formula & symmetry & system & method & remark & result & lab value \\
\hline
Sr$_{2}$ZrPbO$_{6}$ & No. 123 & - & MACE-MPA-0+D3(BJ) (machine-learned potential) & without LO-TO splitting & highest zone-center phonon 746 cm⁻¹ & - \\
TaMoSe4 & P-3m1 & - & PBEsol & doubtful: it includes the strain energy of another functional's geometry & formation energy -0.76 eV per atom & - \\
HfZrO$_{4}$ (hafnium zirconate) & No. 12 & - & PBEsol & doubtful: it includes the strain energy of another functional's geometry & formation energy -3.51 eV per atom & - \\
TiSiC$_{2}$ & No. 160 & - & PET-OMAD-S (machine-learned potential) & - & bulk modulus 180 GPa & - \\
HfTa$_{2}$N$_{3}$ & No. 164 & - & MACE-MPA-0 (machine-learned potential) & - & volume 11.2 Å³ per atom & - \\
alpha-Ga2O3 & R-3c & at 6 GPa & PBEsol & - & calculated smallest direct gap 3.298 eV & Ga2O3 (α (corundum), R-3c) at ambient pressure: smallest direct gap 5.3 eV \\
AgBiO$_{2}$ & No. 26 & (001) plane strained biaxially by +2%, remaining dimensions unchanged & PBE & - & mean distance to the nearest neighbour 2.286 Å; shortest distance from Ag to its first shell of neighbours 2.432 Å; longest distance from Ag to its first shell of neighbours 2.639 Å & - \\
Cu$_{2}$HgSnS$_{4}$ & No. 121 & - & PBEsol & - & volume 20.9 Å³ per atom & - \\
PdTe$_{2}$ (palladium ditelluride) & - & two-dimensional crystal & HSE06@PBE & - & calculated band gap 1.89 eV & - \\
Mn2Co2N & Cmmm & +1.5% uniaxial strain along [100] & r2SCAN & - & magnetic moment 1.67 μB per atom & - \\
FeO (iron monoxide) & No. 225 & sheared by +2.25% between the [110] and [001] axes & PBE & - & magnetic moment 2.00 μB per atom & - \\
PdNi & No. 187 & (10$\bar{1}$0) plane strained biaxially by +2.25%, remaining dimensions unchanged & SCAN & doubtful: the cells may be in different spin or electronic states, so their differences needn't come from the stated change & magnetic moment 0.61 μB per atom & - \\
SrSnI2 & P-3m1 & - & LDA & doubtful: it includes the strain energy of another functional's geometry & formation energy -1.10 eV per atom & - \\
ScGe$_{2}$InTe$_{5}$ & No. 156 & - & LDA & - & density of states at the Fermi level 0.143 states/eV per atom & - \\
CdHgCa$_{2}$S$_{4}$ & No. 156 & - & PBE & - & density 3.750 g/cm³; mean distance to the nearest neighbour 2.616 Å; lattice constant a 4.352 Å; lattice constant c 14.08 Å; mean distance from the Ca site to its 4 nearest neighbours 2.694 Å & - \\
TiCo$_{2}$Be & No. 225 & (110) plane strained biaxially by +2.25%, remaining dimensions unchanged & PBEsol & doubtful & density of states within about 0.2 eV of the Fermi level 0.186 states/eV per atom & - \\